MgFe3Cu2Al4 (#123), spin-unpolarized by r2SCAN+rVV10 -> mean atomic volume 12 Å^3/atom
Fe15ScO24 (R-3) by r2SCAN+U -> mean atomic volume 11 Å^3/atom